* hydroxylated m-HfO$_2$(001) at a bridging OH coverage of 7.6 nm⁻², surface O atom (bonded to H and 2 Hf; accepting an H bond from O, donating an H bond to O; 0.2 Å below the adsorbate-free surface's top heavy atom) beside reacted HCOOH (split into CHO2 (on Hf) and H (on O)), adsorbed at an areal density of 0.95/nm²: r2SCAN on r2SCAN+rVV10 geometries (remark: other products may be lower) ground-state Bader charge of O -1.35 e, final-state Bader charge of O, including the core-hole charge -0.83 e